Computed values

MS-PBEl run on GaMo2C MAX phase (space group P6_3/mmc), hafnium on the molybdenum site (Hf_Mo), 1 of 16 replaced finished: N(E) within ~0.4 eV of EF = 0.566 states/eV per atom
optB86b-vdW run on FeAgAsO4 (space group I-4) finished: N(E) within ~0.4 eV of EF = 0.235 states/eV per atom, near-EF spin polarization = -95.03 %, maximum site-projected spin moment = 3.532 Bohr magnetons